## Sc4Au3In (space group R-3m)
r²SCAN+SOC results
remark: doubtful: it includes the strain energy of another functional's geometry
formation energy: -0.82 eV per atom

## tetragonal Sr$_2$Ag$_3$GaAl$_4$ (space group P$\bar{4}$m2)
PET-MAD-S 1.6 (machine-learned potential) results
formation energy: -0.31 eV per atom

## monoclinic ordered Ta$_{0.5}$Nb$_{0.5}$Se$_{0.25}$S$_{2.75}$ (space group Pm)
PET-OMat-S (machine-learned potential) results
remark: doubtful: it includes the strain energy of another functional's geometry
formation energy: -0.76 eV per atom

## tetragonal TiCoPtGa (space group I$\bar{4}$m2)
DFT-r2SCAN results
formation energy: -0.66 eV per atom

## hexagonal Nb$_2$CoAl$_3$ (space group P6$_3$/mmc)
SevenNet-l3i5 (machine-learned potential) results
formation energy: -0.48 eV per atom

## rhombohedral Sc$_4$Sb$_3$AsO$_{12}$ (space group R3m)
MS2 results
remark: doubtful: it includes the strain energy of another functional's geometry
formation energy: -2.53 eV per atom

## NbIr2 (space group I41/amd)
OFR2 results
formation energy: -0.61 eV per atom

## orthorhombic Rh$_5$Ge$_2$Si (space group Pbam)
DFT-HSE06 results
remark: doubtful: it includes the strain energy of another functional's geometry
formation energy: -0.79 eV per atom

## tetragonal Ag$_3$PSe$_4$ (space group I$\bar{4}$2m)
r²SCAN+D4 results
formation energy: -0.12 eV per atom

## triclinic Ge$_5$SeS$_5$ (space group P1)
DFT-HSE06 results
remark: doubtful: it includes the strain energy of another functional's geometry
formation energy: -0.10 eV per atom

## MgAg2SnTeSe3 (space group Cm)
DFT-PBEsol results
formation energy: -0.39 eV per atom

## monoclinic Rb$_2$ZrCl$_2$I$_4$ (space group C2/m)
PET-OMat-S (machine-learned potential) results
formation energy: -1.60 eV per atom

## hexagonal LuNiIn (space group P$\bar{6}$2m)
DFT-r2SCAN results
formation energy: -0.54 eV per atom

## tetragonal TiZnBi (space group I4/mmm)
DFT-HSE06 results
remark: doubtful: it includes the strain energy of another functional's geometry
formation energy: -0.24 eV per atom

## rhombohedral CaSn$_2$Bi$_2$ (space group R$\bar{3}$m)
DFT-HSE06 results
remark: doubtful: it includes the strain energy of another functional's geometry
formation energy: -0.29 eV per atom

## orthorhombic KPbF$_2$Br (space group Cmcm)
SCAN+rVV10 results
remark: doubtful: it includes the strain energy of another functional's geometry
formation energy: -2.37 eV per atom

## tetragonal Ca$_5$Au$_4$Ge (space group P4/mmm)
r²SCAN+SOC results
remark: doubtful: it includes the strain energy of another functional's geometry
formation energy: -0.78 eV per atom

## tetragonal CrFe$_2$Ni$_5$ (space group I4/mmm)
DFT (LDA) results
remark: doubtful: it includes the strain energy of another functional's geometry
formation energy: 0.02 eV per atom

## monoclinic Bi$_2$Sb$_4$SeTe$_8$ (space group Cm)
rVV10 results
formation energy: -0.17 eV per atom

## monoclinic Ti$_2$V$_6$C$_4$AsP$_3$ (space group Cm)
DFT-r2SCAN results
formation energy: -0.87 eV per atom

## tetragonal NiSe$_2$ (space group I4$_1$/amd)
DFT-HSE06 results
remark: doubtful: it includes the strain energy of another functional's geometry
formation energy: -0.30 eV per atom
lab value: NiSe2 (Pa-3): formation enthalpy = -0.399 eV/atom (298.15 K, direct reaction calorimetry)

## rhombohedral PbSnPo$_2$ (space group R$\bar{3}$m)
optB88-vdW results
remark: doubtful: it includes the strain energy of another functional's geometry
formation energy: -0.24 eV per atom

## Cu2CdGeS3Te (space group Cm)
r²SCAN+SOC results
remark: doubtful: it includes the strain energy of another functional's geometry
formation energy: -0.42 eV per atom

## tetragonal MgAg$_2$I$_4$ (space group I$\bar{4}$2m)
DFT-r2SCAN results
formation energy: -0.82 eV per atom